DFT results

Within r2SCAN+U, hexagonal uranium trioxide (UO₃) (No. 191) is found to have a formation energy from the elements of -2.98 eV per atom. As measured, UO3 (phase not stated) has a formation enthalpy of -302 kcal/mol (298 K).